At the rev-vdW-DF2 level, the reaction MoCp2Cl2* → Mo(cyclo[CCHCHCHCH])CpCl2* + H* on Mo(110) precovered with 6.8 Cl per nm² (1.75 nm² cell) (remark: this method missed its lab check on clean surfaces' barriers; any barrier to entering the layer is left out) shows an energy of the transition state relative to the gas-phase reactant of -0.75 eV.

At the optB88-vdW//rev-vdW-DF2 level, HCOOH(ad) → CHOH(ad) + O(ad) on EtCp/Ir(111) (EtCp precoverage 1.9 × 10¹⁴ cm⁻²) (1.61 nm² cell) (remark: the same calculation in rev-vdW-DF2 missed its lab check on clean surfaces' barriers; any barrier to entering the layer is left out) shows an energy of the transition state relative to the gas-phase reactant of 0.16 eV.

According to optB88-vdW//rev-vdW-DF2, (CH3)2NNH2* → CH3N(CH2)NH2* + H* on Ru(0001) precovered with 4.9 C2H5/nm² (1.02 nm² cell) (remark: the same calculation in rev-vdW-DF2 missed its lab check on clean surfaces' barriers; the layer has a lower arrangement that the search missed; the search may have missed a lower arrangement of the layer; any barrier to entering the layer is left out) has an energy of the transition state relative to the gas-phase reactant of -0.14 eV.

At the optB88-vdW//rev-vdW-DF2 level, Rh(acac)(CO)$_2$(a) → Rh(CO)$_2$(a) + acac(a) on Al-covered Rh(211), 5.6 Al per nm² (1.78 nm² cell, acac: acetylacetonate) (remark: the same calculation in rev-vdW-DF2 missed its lab check on clean surfaces' barriers; the barrier may be too high, as the path starts above the reactants' lowest state; further bonds break past the saddle) shows an energy of the transition state relative to the gas-phase reactant of -3.91 eV.